DFT results

H adatom on Ir(211) precovered with 14.6 F atoms per nm², 1.09 nm² cell by RPBE//rev-vdW-DF2 (remark: the same calculation in rev-vdW-DF2 missed its lab check on clean surfaces; the layer has a lower arrangement that the search missed) => E_form (ref. H2(g)) -0.01 eV, weakening of adsorption relative to the clean surface (positive if weaker) 0.63 eV
Ni(CH3N(CH2)CH2CH2N(CH3)CH3)* on Al/Ni-terminated NiAl(110) by r2SCAN+rVV10//rev-vdW-DF2 (remark: the same calculation in rev-vdW-DF2 missed its lab check) => formation energy referenced to solid Ni and gas-phase CH4, NH3 and H2 6.20 eV
SiBr2N(CH3)2 adsorbate on the silicon-terminated (112) face of tetragonal-phase WSi2 by RPBE//rev-vdW-DF2 (remark: the same calculation in rev-vdW-DF2 missed its lab check) => E_form relative to CH4, NH3, SiH4, HBr and H2 gases 0.16 eV
N_O in amorphous In-Ga-Zn-O (In:Ga:Zn = 4:2:3), at an O site originally bonded to Ga at 1.85 Å, In at 2.09 Å, In at 2.14 Å, Fermi level at the conduction band minimum, against ½N2 and ½O2 by DD-PBE0 (remark: a learned potential made the glass; not checked against measurements, and a related check on crystals missed; one site in one model; includes a lasting rearrangement of the glass) => E_form, charge state -1 3.91 eV
interstitial H near the interface of amorphous Al2O3 on amorphous In3GaZn2O8, 0.5 Å into the amorphous In3GaZn2O8 from interface 1, bonded to 1 O at charge +1, bonded to 1 In + 1 Zn at charge -1, Fermi level at the VBM of amorphous In3GaZn2O8, against H2 molecules by HSE06 (remark: one site in one model; not checked against measurements) => E_form(q = 0) 2.39 eV, E_form(q = -1) 3.83 eV
Al(N(CH3)2)(dmap) adsorbed on Al-terminated θ-CuAl2(001), dmap: 1-dimethylamino-2-propoxide by RPBE//rev-vdW-DF2 (remark: the same calculation in rev-vdW-DF2 missed its lab check) => ΔE_form, energy zero set by solid Al and CH4, H2O, NH3 and H2 gases 6.40 eV
N_O in amorphous In-Ga-Zn-O (In:Ga:Zn = 1:3:2), at an O site originally bonded to Ga at 1.84 Å, Zn at 1.98 Å, Ga at 2.01 Å, Zn at 2.16 Å, Fermi level at the conduction band minimum, against ½N2 and ½O2 by HISS (remark: a learned potential made the glass; not checked against measurements, and a related check on crystals missed; one site in one model) => E_form, charge state +1 5.75 eV, E_form, charge state -1 2.97 eV
adsorbed CH3CHC on the Mo–Si-terminated t-MoSi2(110) surface (t = tetragonal) by r2SCAN+rVV10//rev-vdW-DF2 (remark: the same calculation in rev-vdW-DF2 missed its lab check) => formation energy referenced to gas-phase CH4 and H2 2.31 eV
HCOO adsorbed on Ru(0001) precovered with 1.9 (EtCp) per nm², 1.59 nm² cell by r2SCAN+rVV10//rev-vdW-DF2 (remark: the same calculation in rev-vdW-DF2 missed its lab check on clean surfaces) => formation energy E_f with respect to gaseous H2O, CH4 and H2 0.54 eV
interstitial F in amorphous Ga-Zn oxide (Ga:Zn = 5:1), at a site where it rests at charge -1 as a fluoride ion, with F bonded to Ga at 1.87 Å, Fermi level at the conduction band minimum, against ½F2 by HSE06 (remark: a learned potential made the glass; not checked against measurements; one site in one model) => E_form, charge state -1 -3.55 eV
interstitial F in amorphous In-Ga-Zn oxide (In:Ga:Zn = 1:1:2), at a site where it rests at charge -1 as a fluoride ion, with F bonded to Zn at 2.03 Å, Zn at 2.14 Å, In at 2.20 Å, Fermi level at the conduction band minimum, against ½F2 by HSE06 (relaxed in HSE06) (remark: a learned potential made the glass; not checked against measurements; one site in one model) => E_form, charge state -1 -3.82 eV
V_N near the a-Al2O3/a-Si3N4 interface, 0.2 Å into the amorphous Si3N4 from interface 2, at a site bonded to 2 Al + 2 Si, Fermi level at the VBM of amorphous Si3N4, against N2 molecules by HSE06 (remark: one site in one model; the defect moves or rebonds away from this site; includes a wider rearrangement of the stack; not converged with the cell's size; not checked against measurements) => E_form(q = +3) -1.71 eV
interstitial O near the interface of amorphous Al2O3 on amorphous InGaZn4O7, 2.3 Å into the amorphous Al2O3 from interface 2, bonded to 3 Al at charge 0, bonded to 3 Al at charge -2, Fermi level at the VBM of amorphous InGaZn4O7, against O2 molecules by HISS (remark: one site in one model; the defect moves or rebonds away from this site; not converged with the cell's size; not checked against measurements) => E_form(q = -1) 3.10 eV, E_form(q = -2) 5.02 eV
F_i in a-In-Ga-Zn-O (In:Ga:Zn = 3:1:1), at a site where it rests at charge -1 as a fluoride ion, with F bonded to In at 2.20 Å, In at 2.23 Å, Zn at 2.25 Å, Fermi level at the conduction band minimum, against ½F2 by HISS (remark: a learned potential made the glass; not checked against measurements; one site in one model) => E_form, charge state -1 -3.11 eV
Ta(NH)I5/ε-TaN(10-11) (N-terminated surface) by r2SCAN+rVV10//rev-vdW-DF2 (remark: the same calculation in rev-vdW-DF2 missed its lab check; may include the slab's own magnetism; a pose with a barely broken bond is lower; some starts fell apart, so it may be short-lived) => formation energy referenced to solid Ta and gas-phase HI, NH3 and H2 -8.50 eV
Al(C2H5)/Al3Ti(110) (Al-terminated) by rev-vdW-DF2 (remark: this method missed its lab check) => formation energy, ΔE_form, using solid Al, CH4 gas and H2 gas as references 0.74 eV
BO/NiSi2(111) (Si-terminated) by rev-vdW-DF2 (remark: this method missed its lab check) => formation energy E_f with respect to gaseous BH3, H2O and H2 -1.34 eV
Al/Rh-terminated RhAl(110) with adsorbed AlH3Cl by r2SCAN+rVV10//rev-vdW-DF2 (remark: the same calculation in rev-vdW-DF2 missed its lab check) => formation energy, ΔE_form, using solid Al, HCl gas and H2 gas as references -3.74 eV
interstitial F in amorphous InGaZnO4 (cooled at 3 K/ps), mean over sites, Fermi level at the conduction band minimum, against ½F2 by DD-PBE0 (remark: a learned potential made the glass; not checked against measurements) => E_form, charge state -1 -3.44 eV
Ti(CH2)/C54-TiSi2(111) (Si-terminated) by rev-vdW-DF2 (remark: this method missed its lab check) => formation energy, ΔE_form, using solid Ti, CH4 gas and H2 gas as references 0.40 eV
Ti(N(CH3)2)2(C2H5)Cl adsorbed on Al-terminated γ-TiAl(110) by optB88-vdW//rev-vdW-DF2 (remark: the same calculation in rev-vdW-DF2 missed its lab check) => ΔE_form, energy zero set by solid Ti and CH4, NH3, HCl and H2 gases 0.27 eV
O2 molecule at an interstitial site in amorphous InGaZnO with an In:Ga:Zn ratio of 1:4:1, at a site beside a void where it rests at charge 0 as a triplet O2 molecule, with O bonded to Zn at 2.44 Å, and O bonded to no metal, Fermi level at the conduction band minimum, against O2 gas by DD-PBE0 (remark: a learned potential made the glass; not checked against measurements, and a related check on crystals missed; without dispersion; one site in one model) => E_form, charge state 0 1.63 eV, E_form, charge state -1 0.50 eV, E_form, charge state -2 -1.26 eV
CCHCHCHCC adsorbed on Mo/N-terminated β-Mo2N(001) by RPBE//rev-vdW-DF2 (remark: the same calculation in rev-vdW-DF2 missed its lab check) => formation energy referenced to gas-phase CH4 and H2 7.77 eV
adsorbed Rh atom on Si-covered Rh(111) (Si coverage 15.9 nm⁻²), 1.01 nm² cell by r2SCAN+rVV10//rev-vdW-DF2 (remark: the same calculation in rev-vdW-DF2 missed its lab check on clean surfaces; the slab's lower magnetic state isn't used) => formation energy against Rh(s) -0.60 eV, weakening of adsorption relative to the clean surface (positive if weaker) -2.21 eV
Al/Sc-terminated Al3Sc(111) with adsorbed Al(C2H5)Br by r2SCAN+rVV10//rev-vdW-DF2 (remark: the same calculation in rev-vdW-DF2 missed its lab check) => formation energy referenced to solid Al and gas-phase HBr, CH4 and H2 -0.98 eV
N on O's site in amorphous In-Ga oxide (In:Ga = 1:2), at an O site originally bonded to Ga at 1.81 Å, Ga at 1.86 Å, In at 2.06 Å, Fermi level at the conduction band minimum, against ½N2 and ½O2 by r2SCAN (remark: a learned potential made the glass; not checked against measurements, and a related check on crystals missed; a single hole may be bound too weakly; one site in one model) => E_form, charge state 0 4.60 eV
O vacancy occupied by a single H atom in amorphous In-Ga-Zn-O (In:Ga:Zn = 1:3:6), mean over sites, Fermi level at the conduction band minimum, against ½O2 and ½H2 by HSE06 (relaxed in HSE06) (remark: a learned potential made the glass; not checked against measurements; some of its traps are shallow in r2SCAN, and may ionise in a larger cell) => E_form, charge state -1 4.32 eV
O interstitial in an amorphous In-Ga mixed oxide (In:Ga = 3:1 by moles of metal), at a site where it rests at charge 0 as a peroxide ion, with O bonded to In at 2.13 Å, In at 2.32 Å, In at 2.38 Å, and O bonded to In at 2.14 Å, In at 2.15 Å, Fermi level at the conduction band minimum, against ½O2 by HISS (remark: a learned potential made the glass; not checked against measurements, and a related check on crystals missed; a single hole may be bound too weakly; one site in one model; includes a lasting rearrangement of the glass) => E_form, charge state -1 -0.05 eV
CH3CHCHC/CoSi2(111) (Si-terminated) by optB88-vdW//rev-vdW-DF2 (remark: the same calculation in rev-vdW-DF2 missed its lab check) => formation energy referenced to gas-phase CH4 and H2 4.12 eV
an O vacancy near the interface of amorphous Al2O3 on amorphous InGa3Zn2O8, 6.5 Å into the amorphous InGa3Zn2O8 from interface 2, at a site bonded to 1 Ga + 2 In + 1 Zn, Fermi level at the VBM of amorphous InGa3Zn2O8, against O2 molecules by HSE06 (remark: one site in one model; a nearby site is lower; a lower state of another sort isn't counted; not converged with the cell's size; a lower structure may be missing; not checked against measurements) => E_form(q = +2) -1.40 eV
atomic nitrogen adsorbed on Si-terminated TaSi2(10-12) by RPBE//rev-vdW-DF2 (remark: the same calculation in rev-vdW-DF2 missed its lab check; the surface itself rearranges) => formation energy referenced to gas-phase NH3 and H2 -0.08 eV
an O vacancy near the interface of amorphous HfO2 on amorphous InGaZn4O7, 4.0 Å into the amorphous InGaZn4O7 from interface 2, at a site bonded to 1 Ga + 2 Zn, Fermi level at the VBM of amorphous InGaZn4O7, against O2 molecules by HISS (remark: one site in one model; includes a wider rearrangement of the stack; not converged with the cell's size; a lower structure may be missing; not checked against measurements) => E_form(q = +2) -2.86 eV